Compound & Symmetry & Method & Reflectivity (450 nm) [%] & Reflectivity (550 nm) [%] & Reflectivity (633 nm) [%] & Reflectivity (650 nm) [%] \\
\hline
Au₉Cu₂Pd & P4/mmm & r²SCAN & 48 & 56 & 66 & 68 \\
Ni₈Ge₂Si & Immm & r²SCAN & 48 & 59 & 65 & 66 \\
ZnAuTi & P6̄2m & r²SCAN & 53 & 59 & 60 & 60 \\
V6RuIr & Amm2 & r²SCAN & 58 & 61 & 63 & 64 \\
Sr3Au2Zn4 & C2/m & r²SCAN & 60 & 62 & 64 & 66 \\
ZrPdAuAl & P63mc & r²SCAN & 52 & 47 & 42 & 41 \\
La2InGa3 & Fmmm & r²SCAN & 48 & 44 & 44 & 45 \\
GaCuSr₂ & P2₁/m & r²SCAN & 41 & 45 & 57 & 58 \\